1. Ba<sub>2</sub>SeCl<sub>2</sub> (P-3m1): an optimally tuned hybrid with spin-orbit coupling calculated E<sub>g</sub> 5.33 eV
2. WBeN<sub>2</sub> (P6<sub>3</sub>mc): DFT (r2SCAN) calculated E<sub>g</sub> 1.37 eV
3. Y<sub>2</sub>CCl<sub>3</sub> (C2/m): hybrid DFT (HSE06) calculated E<sub>g</sub> 0.74 eV
4. PdMg (P4/mmm): DFT (r2SCAN) calculated E<sub>g</sub> 0.00 eV